{"compound": "cubic MoFe4Rh", "space_group": "F-43m, no. 216", "method": "DFT-r2SCAN", "remark": "doubtful", "unit-cell parameter a [Å]": 6.713, "density [g/cm3]": 9.271, "average distance from each atom to its closest neighbor [Å]": 2.505, "mean interatomic distance between molybdenum and its 16 nearest neighbouring atoms [Å]": 2.813}
{"compound": "monoclinic RbAg3Te2", "space_group": "C2/m, no. 12", "method": "DFT-HSE06", "calculated Eg^dir [eV]": 0.987}